Crystal & Space group & Functional & Density of states within about 0.2 eV of the Fermi energy [states/eV per atom] & Isotropically averaged Drude plasma energy [eV] & in-plane Drude plasma frequency [eV] & ħω_p,c [eV] & Direction-averaged ρλ [10⁻¹⁶ Ω m²] & ρλ figure of merit for basal-plane transport [10⁻¹⁶ Ω m²] \\
\hline
CaCuGaAl2 & I4mm & r²SCAN & 0.320 & 5.862 & 5.752 & 6.075 & 12.92 & 13.21 \\